Task: estimate the DFT-PBEsol result for Au_Ni (site 3 of 3) in Co3Fe2Ni3 (Pmmm, orthorhombic) (1 out of 12).
Answer: electronic density of states near the Fermi level (within about 0.4 eV) 0.863 states/eV per atom, spin polarization P close to the Fermi level -44.99 %, total magnetic moment per cell 47.11 μB and largest single-site spin moment (m_max) 2.665 μB

Task: estimate the GFN1-xTB (tight binding) result for NbMoS2Se2 (P3m1) (remark: doubtful: it relaxed to a cell whose proportions differ from the given one's by over 8%).
Answer: electronic density of states near the Fermi level (within about 0.4 eV) 0.523 states/eV per atom

Task: estimate the DFT (r2SCAN) result for Be_Ga⁰ in ordered BeIr2Ga0.5Al0.5 (R-3m, rhombohedral) (supercell size: 32 atoms).
Answer: electronic density of states near the Fermi level (within about 0.4 eV) 0.344 states/eV per atom

Task: estimate the AM05 result for Hf_Ti in Si4TiW (F222, orthorhombic) (1 out of 6).
Answer: electronic density of states near the Fermi level (within about 0.4 eV) 0.342 states/eV per atom

Q: What does AM05 give for HfNZr (Pmn21, orthorhombic)?
A: The electronic density of states near the Fermi level (within about 0.4 eV) is 0.468 states/eV per atom.

Q: What does LAK give for Cu2LiP2 (I4/mmm, tetragonal)?
A: The electronic density of states near the Fermi level (within about 0.4 eV) is 0.199 states/eV per atom.

Q: What does optB88-vdW give for V_Ta⁰ (site 2 of 2) in ordered Ta0.75Nb0.25S2 (C2/m, monoclinic) (supercell size: 24 atoms) (remark: doubtful: the average over energy may be far from the value at the Fermi level itself, and can even change the other way)?
A: The electronic density of states near the Fermi level (within about 0.4 eV) is 0.439 states/eV per atom.

Task: estimate the WC result for As substituting for Te in a sheet of HfSeTe (8.33% As).
Answer: electronic density of states near the Fermi level (within about 0.4 eV) 0.178 states/eV per atom

Q: What does DFT (LDA) give for ordered Hf0.5Zr0.5N (P-6m2, hexagonal)?
A: The electronic density of states near the Fermi level (within about 0.4 eV) is 0.268 states/eV per atom.

Q: What does DFT (LDA) give for Ni substituting for Zn in Zn2Al5 (C2/m) (1 in 10)?
A: The electronic density of states near the Fermi level (within about 0.4 eV) is 0.370 states/eV per atom.

Q: What does DFT-PBE give for BiPd (P63/mmc, hexagonal)?
A: The electronic density of states near the Fermi level (within about 0.4 eV) is 0.505 states/eV per atom.

Task: estimate the DFT (r2SCAN) result for Zn_Pd⁰ (site 2 of 2) in ordered Pd3Zn0.5Hg0.5 (P-6m2, hexagonal) (supercell size: 24 atoms) (remark: doubtful).
Answer: electronic density of states near the Fermi level (within about 0.4 eV) 0.624 states/eV per atom

Task: estimate the DFT-PBE result for rock-salt ScN (Fm-3m).
Answer: electronic density of states near the Fermi level (within about 0.4 eV) 0.035 states/eV per atom, arithmetic mean of the Voigt and Reuss shear moduli 154.9 GPa, Hill Young's modulus E_H 369.0 GPa, elastic tensor component C11 383.3 GPa, elastic tensor component C12 107.3 GPa and elastic tensor component C44 167.3 GPa

Q: What does DFT-PBEsol give for MoN3TaW (Pmn21, orthorhombic)?
A: The electronic density of states near the Fermi level (within about 0.4 eV) is 0.445 states/eV per atom.

Task: estimate the SCAN result for C5GeSi4Sn2 (P3m1, trigonal).
Answer: electronic density of states near the Fermi level (within about 0.4 eV) 0.115 states/eV per atom

Task: estimate the DFT-PBEsol result for Ir_Sc⁰ in Ir4LaSc (F-43m, cubic) (supercell size: 24 atoms).
Answer: electronic density of states near the Fermi level (within about 0.4 eV) 0.860 states/eV per atom

Q: What does DFT-PBEsol give for KNi2Se2 (I4/mmm)?
A: The electronic density of states near the Fermi level (within about 0.4 eV) is 1.039 states/eV per atom.

Experimentally, unstrained Fe (γ (fcc)) has an ordered moment of 0.7 μB (for Fe, precipitates in fcc copper, 1.5-4.6 K, neutron diffraction).
Q: What does DFT-PBE give for elemental iron (Fe) (I4/mmm, tetragonal) (-1% biaxial strain in the (001) plane)?
A: The electronic density of states near the Fermi level (within about 0.4 eV) is 1.216 states/eV per atom and the largest single-site spin moment (m_max) is 1.585 μB.

Q: What does optB88-vdW give for V_Ba⁰ in Ba2BiSb2 (C2/m, monoclinic) (supercell size: 25 atoms)?
A: The electronic density of states near the Fermi level (within about 0.4 eV) is 0.469 states/eV per atom.

Task: estimate the DFT-PBE result for Mn_Ti (6-fold site) in As2CNbTi2 (P3m1, trigonal) (1 out of 8).
Answer: electronic density of states near the Fermi level (within about 0.4 eV) 0.573 states/eV per atom

Q: What does DFT (LDA) give for CGe3Si4 (R3m, rhombohedral)?
A: The electronic density of states near the Fermi level (within about 0.4 eV) is 0.068 states/eV per atom.

Task: estimate the r²SCAN+rVV10 result for Y3Ni2PdAl3 (P-6).
Answer: electronic density of states near the Fermi level (within about 0.4 eV) 0.651 states/eV per atom and excess enthalpy over a mechanical mixture of P-62m YNiAl and P-62m YPdAl -10.80 meV per atom

Q: What does DFT (LDA) give for Ge2MoSi2Ti (C2, monoclinic)?
A: The electronic density of states near the Fermi level (within about 0.4 eV) is 0.401 states/eV per atom.

Q: What does DFT-PBE give for Sn_As (3-fold site) in AsFeRe (P-62m, hexagonal) (1 out of 9)?
A: The electronic density of states near the Fermi level (within about 0.4 eV) is 0.882 states/eV per atom, the spin polarization P close to the Fermi level is 0.85 %, the total magnetic moment per cell is 2.492 μB and the largest single-site spin moment (m_max) is 0.444 μB.

Q: What does DFT (LDA) give for Zn substituting for Ni (site 1 of 3) in Fe3Co2Ni3 (P-4m2) (16.7% Zn)?
A: The electronic density of states near the Fermi level (within about 0.4 eV) is 1.015 states/eV per atom, the spin polarization P close to the Fermi level is -38.52 %, the total magnetic moment per cell is 23.84 μB and the largest single-site spin moment (m_max) is 2.566 μB.

Q: What does PBE+D3(BJ) give for ordered Ta0.5Nb0.5WSe4 (Pmm2, orthorhombic)?
A: The electronic density of states near the Fermi level (within about 0.4 eV) is 0.377 states/eV per atom.

Q: What does GFN1-xTB (tight binding) give for In_Si in CGe2Si (P-4m2, tetragonal) (1 out of 8)?
A: The electronic density of states near the Fermi level (within about 0.4 eV) is 0.224 states/eV per atom.

Q: What does DFT-PBEsol give for CsCl-type LiHg (Pm-3m)?
A: The electronic density of states near the Fermi level (within about 0.4 eV) is 0.325 states/eV per atom.

Q: What does DFT-PBEsol give for MoN3WZr (Cmc21, orthorhombic)?
A: The electronic density of states near the Fermi level (within about 0.4 eV) is 0.298 states/eV per atom and the excess enthalpy over a mechanical mixture of Cmc21 ZrMo2N3 and Cmc21 ZrW2N3 is -1.951 meV per atom.

Q: What does DFT-PBEsol give for Ga_As in ThCr2Si2-type As2BaRu2 (I4/mmm, tetragonal) (1 out of 10)?
A: The electronic density of states near the Fermi level (within about 0.4 eV) is 0.406 states/eV per atom.

Q: What does r²SCAN+rVV10 give for B substituting for C (site 1 of 5) in Hf2WTi2C5 (R3m) (20% B)?
A: The electronic density of states near the Fermi level (within about 0.4 eV) is 0.285 states/eV per atom.

Task: estimate the DFT (r2SCAN) result for As_C (site 1 of 2) in CSi3 (P3m1, trigonal) (1 out of 8).
Answer: electronic density of states near the Fermi level (within about 0.4 eV) 0.139 states/eV per atom